Simulation summary

formula, symmetry, case, theory, remark, N(E) within ~0.2 eV of E_F [states/eV per atom]
Cd2Zn3Ga3, #155, +3% biaxial strain in the (0001) plane, optB88-vdW, doubtful, 0.367